DFT results

carbon dioxide (#136)
functional: the RPA on formation and cohesion (on r2SCAN's orbitals)
compound formation energy from RPA total energies: -1.38 eV per atom
RPA atomization energy per atom: 5.39 eV per atom

IrSbTe (#198)
functional: the RPA on formation and cohesion (on r2SCAN's orbitals)
compound formation energy from RPA total energies: -0.50 eV per atom
RPA atomization energy per atom: 4.57 eV per atom

half-Heusler FeTiTe
functional: the RPA on formation and cohesion (on r2SCAN's orbitals)
remark: from hcp Ti
compound formation energy from RPA total energies: -0.52 eV per atom

ordered Ba₀.₅Sr₀.₅In₂ (#44)
functional: the RPA on formation and cohesion (on r2SCAN's orbitals)
remark: from fcc In
compound formation energy from RPA total energies: -0.51 eV per atom

3C-carborundum
functional: the RPA on formation and cohesion (on r2SCAN's orbitals)
compound formation energy from RPA total energies: -0.35 eV per atom
RPA atomization energy per atom: 6.14 eV per atom
experimental value: formation enthalpy = -62.7 kJ/mol, or -0.325 eV/atom (3C, 298 K), cohesive energy = 6.15 eV per atom (zincblende)

tetragonal lithium metaborate
functional: the RPA on formation and cohesion (on r2SCAN's orbitals)
compound formation energy from RPA total energies: -2.61 eV per atom
RPA atomization energy per atom: 5.59 eV per atom
experimental value: LiBO2 (P21/c): formation enthalpy = -1019.2 kJ/mol (298.15 K)

LaYIn4 (Amm2)
functional: the RPA on formation and cohesion (on r2SCAN's orbitals)
remark: from fcc In
compound formation energy from RPA total energies: -0.53 eV per atom

TaVO3F4 (Pm)
functional: the RPA on formation and cohesion (on r2SCAN's orbitals)
compound formation energy from RPA total energies: -2.84 eV per atom